1. α-GeSe (Pnma), Ba on Ge's site: HSE06 hybrid DFT only stable charge state 0.00 e
2. MgZn7Se8 (F-43m), Te on Se's site, an ordered alloy, on the 16e site with 4 Zn neighbours at a mean 2.47 Å: r²SCAN with HSE06 band edges only stable charge state 0.00 e